Simulation summary

Formula, Symmetry, System, Functional, Result
RhNiEr2As2, P-6m2, -, r2SCAN+rVV10, average volume per atom 18.1 Å3/atom
Cu4Ni2Cs2P5, I4/mmm, -, DFT-PBEsol, shear elastic modulus 29 GPa; modulus of elasticity 74 GPa
Al3YC3, R3m, -, r2SCANh, average volume per atom 12.5 Å3/atom
2H-stannic sulfide, P-3m1, hydrogen interstitial, "the study of a defect (r2SCAN+rVV10, against HSE06's band edges, with one trapped carrier's self-interaction removed)", defect formation energy at mid-gap under the most favorable growth conditions 0.69 eV
Ti2Ni2Pt, I4/mmm, -, DFT-r2SCAN, enthalpy of formation -0.65 eV/atom
Te20O41, P1, -, DFT-r2SCAN, calculated bandgap energy 3.38 eV
BiMoTaHf, I4/mmm, -, DFT-PBEsol, calculated bandgap energy 0.00 eV
Ga2Al4O9, P-3c1, -, DD-r2SCANH with spin-orbit coupling, calculated bandgap energy 8.36 eV